First-principles data

formula, space group, system, theory, remark, result
tetragonal CaTeMoO6, "P-42_1m, no. 113", -, DD-r2SCANH, -, calculated band-gap energy 5.07 eV
tetragonal HfTaC2, "P4/nmm, no. 129", "(110) slab, 6.8 Å film", r2SCAN+SOC, doubtful: it includes the strain energy of another functional's geometry, γ_surf 1.68 J/m²
tetragonal LaZnPO, "P4/nmm, no. 129", "(101) slab, 3.6 Å film", HSEsol+SOC, -, ionisation energy 4.37 eV
hexagonal V3Pd4, "P6/mmm, no. 191", "neutral palladium-on-vanadium antisite, 28-atom cell", DFT (r2SCAN), -, density of states N(E) averaged over approximately E_F ± 0.4 eV 0.841 states/eV per atom
orthorhombic Al4TiGeO10, "Amm2, no. 38", -, DD-r2SCANH, -, calculated width of the largest electronic gap close to E_F 6.527 eV; calculated highest occupied to lowest unoccupied eigenvalue gap 6.527 eV
tetragonal CdSn4Te5, "I4/mmm, no. 139", -, BEEF-vdW, -, density of states N(E) averaged over approximately E_F ± 0.2 eV 0.118 states/eV per atom
orthorhombic ScTaCo2Bi2, "Pmn2_1, no. 31", "(100) slab, 8.6 Å film", SG4, -, conduction band minimum below the vacuum level 3.85 eV
orthorhombic MgCd2S3, "Immm, no. 71", "phosphorus at the sulfur position (site 2 of 2), 1 in 15", r2SCAN+D3(BJ), -, calculated width of the largest electronic gap close to E_F 0.741 eV; calculated highest occupied to lowest unoccupied eigenvalue gap 0.000 eV
In3N2As, Cm, -, rMS-RPBEl, -, density of states N(E) averaged over approximately E_F ± 0.4 eV 0.075 states/eV per atom
Ta2S, -, "V substituting for Ta (13-fold site) in a sheet, 12.5% V", r2SCAN+D3(BJ)-ATM, doubtful, electron work function 4.03 eV
TaCoGe, Pnma, -, OFR2, doubtful: it includes the strain energy of another functional's geometry, formation enthalpy -0.42 eV/atom
monoclinic La3IrPt2, "C2/m, no. 12", -, DFT (PBEsol), without LO-TO splitting, top zone-centre optical mode 156 cm⁻¹
tetragonal Sc5Ag4Al, "P4/mmm, no. 123", "(110) slab, 7.2 Å film", PET-MAD-S 1.6 (machine-learned potential), -, γ_surf 1.31 J/m²
trigonal Ru2RhCo3, "P3m1, no. 156", "(11-20) slab, 3.9 Å film", hybrid DFT (HSE06), doubtful, electron work function 4.38 eV
trigonal In3SeF7, "P3m1, no. 156", -, PET-MAD-S 1.6+D3(BJ) (machine-learned potential), -, B_0 20 GPa
monoclinic dibismuth triselenide, "P2_1/m, no. 11", "(100) slab, 14.4 Å film", DFT (PBEsol), -, ionisation energy 5.50 eV
monoclinic MgMnO2, "P2_1/m, no. 11", "neutral oxygen interstitial, 32-atom cell, from the pure elements", DFT (PBEsol), -, energy of formation 1.79 eV
MnAlSi, Pnma, "neutral Al vacancy, 24-atom cell, from the pure elements", DFT (r2SCAN), doubtful, energy of formation 2.41 eV
TiCo2Al2, I4/mmm, "neutral H interstitial, 25-atom cell, from the pure elements", DFT (r2SCAN), -, energy of formation -0.15 eV
triclinic CsSnSe3, "P-1, no. 2", "(100) slab, 11.8 Å film", hybrid DFT (HSE06), -, calculated band-gap energy 2.24 eV
tetragonal RhGaO4, "I4_1md, no. 109", "(100) slab, 9.5 Å film", HISS, doubtful: it includes the strain energy of another functional's geometry, γ_surf 1.36 J/m²
tetragonal V2MoO6, "P4_2/mnm, no. 136", -, vdW-DF-cx, -, density of states N(E) averaged over approximately E_F ± 0.4 eV 0.609 states/eV per atom
orthorhombic Fe5Si, "Cmmm, no. 65", -, PET-OMat-S (machine-learned potential), -, Voigt–Reuss–Hill shear modulus 79.46 GPa; E_VRH 203.3 GPa; ν_VRH 0.279; isotropic aggregate V_P 5.836 km s⁻¹; aggregate shear-wave velocity V_S 3.229 km s⁻¹; Debye temperature (elastic) 479.3 K
orthorhombic TiTaMo2, "Cmcm, no. 63", -, PET-OMAD-S (machine-learned potential), without LO-TO splitting, top zone-centre optical mode 272 cm⁻¹